| formula | symmetry | system | theory | remark | result |
|---|---|---|---|---|---|
| Hf<sub>2</sub>NbCN<sub>2</sub> | Pmm2 | - | revPBE | - | DOS within ~0.4 eV of E<sub>F</sub> 0.291 states/eV per atom |
| MnP-type IrSi | Pnma | (001) surface, 6.3 Å film | DFT (PBEsol) | - | average nearest-neighbor distance ⟨d<sub>NN</sub>⟩ 2.375 Å; slab thickness d between the centres of the outermost atoms 5.211 Å; separation of the closest pair of atoms 2.365 Å |
| Rb<sub>2</sub>HfI<sub>3</sub>Cl<sub>3</sub> | Fmm2 | - | SevenNet-0 (machine-learned potential) | - | volume per atom 40 A^3/atom |
| Mg<sub>2</sub>Ag | I4/mmm | In dopant on a Mg site, 1 in 18 | PET-MAD-S 1.6 (machine-learned potential) | - | energy of substitution -0.1 eV |
| WHfS<sub>2</sub>Te<sub>2</sub> | P-6m2 | Bi dopant on a Te site, 1 in 8 | DFT (PBE) | doubtful: it includes the strain energy of another functional's geometry | energy of substitution 0.3 eV |
| InGaNAs | P3m1 | neutral As vacancy, 36-atom cell | DFT (LDA) | - | DOS within ~0.4 eV of E<sub>F</sub> 0.112 states/eV per atom |
| ordered Sb<sub>2</sub>Se<sub>1.5</sub>Te<sub>1.5</sub>(010) | C2/m | 6.2 Å film | DFT (PBE) | - | ionization energy 4.8 eV |
| ReAg<sub>2</sub>Cl<sub>6</sub> | R-3 | neutral Ag-on-Re antisite, 36-atom cell | rVV10 | not the ground state | average outward displacement of the defect's nearest neighbors 0.336 Å; maximum displacement of a host atom from its unrelaxed position 0.968 Å |
| HfTiGe<sub>2</sub>Si<sub>2</sub> | C2 | - | SevenNet-l3i5 (machine-learned potential) | - | lowest Γ-point phonon frequency excluding acoustic modes (imaginary reported as negative) 99.22 cm-1 |
| Mg4Zn2S3Te3 | Cm | - | vdW-DF-C09 | - | heat of formation -1.0 eV/atom |
| GeSb2Te4 | - | neutral Te vacancy (next to 3 Ge and 3 Sb) in a sheet, 28-atom cell | HSE06@PBE | doubtful | ionization energy 4.6 eV |
| Al<sub>3</sub>InGa<sub>4</sub>As<sub>8</sub> | P3m1 | - | DFT (PBE) | - | ρ<sub>calc</sub> 4.588 g/cm^3; average nearest-neighbor distance ⟨d<sub>NN</sub>⟩ 2.492 Å; a 8.170 Å; c 6.724 Å; In–neighbour distance averaged over the 4 closest atoms 2.630 Å; Al–neighbour distance averaged over the 4 closest atoms 2.481 Å |